Simulation summary

compound  space group  functional  volume [Å³/atom]
NaLiGa₂Se₄  C222₁, orthorhombic  DFT (r2SCAN)  25.9